Task: estimate the r2SCAN+rVV10 result for a free-standing (111) film of 10 cation layers cut from polar orthorhombic (Pca21) Hf0.5Zr0.5O2 (polar axis c, Hf and Zr in alternate planes, bare) (remark: not checked against measurements).
Answer: cation-plane spacing d(1–2), numbered inwards from the face at the positive end of the polarisation 2.951 Å, cation-plane spacing d(2–3), numbered inwards from the face at the positive end of the polarisation 2.963 Å, cation-plane spacing d(3–4), numbered inwards from the face at the positive end of the polarisation 2.964 Å, cation-plane spacing d(4–5), numbered inwards from the face at the positive end of the polarisation 2.964 Å, cation-plane spacing d(5–6), numbered inwards from the face at the positive end of the polarisation 2.964 Å and cation-plane spacing d(6–7), numbered inwards from the face at the positive end of the polarisation 2.964 Å